orthorhombic Er2S3 (Pnma), at 600 K | DFT-r2SCAN | 50% thermal conductivity accumulation frequency 51 cm-1 | 90% thermal conductivity accumulation frequency 119 cm-1
monoclinic LaYO2Se (P21/m), at 300 K | DFT-r2SCAN | 50% thermal conductivity accumulation frequency 58 cm-1 | 90% thermal conductivity accumulation frequency 209 cm-1